Simulation summary

| crystal | case | functional | remark | energetic span δE, max(E_j − E_i) with state j after state i, desorption included [eV] |
|---|---|---|---|---|
| hydroxylated α-cristobalite SiO2(101) with 4.9 single silanols per nm² | reaction O-SiH2(NHtBu)* + H → O-SiH2* + tBuNH2 (ligand's removal by a hydrogen atom; following O-H* + SiH2(NHtBu)2 → O-SiH2(NHtBu)* + tBuNH2; the grafted Si is bonded to one O of the surface), periodic surface cell, 1.63 nm² | HSE06-D3(BJ)//r2SCAN+rVV10 with a CCSD(T) cluster correction | not checked against measurements; the saddle covers only part of the step | 0.65 |